According to r²SCAN, cubic Laves phase NpNi2 has a maximum integrated spin magnetization within an atomic sphere of 3.41 μ_B.